Computed values

formula, symmetry, theory, a-axis lattice constant [Å], unit-cell edge length b [Å], c-axis lattice parameter [Å], measured
RbC8, Fddd, r2SCAN+rVV10, 4.946, 8.568, 22.360, "a = 4.94, c = 22.73 Å (KC8 type, on the paper's own axes)"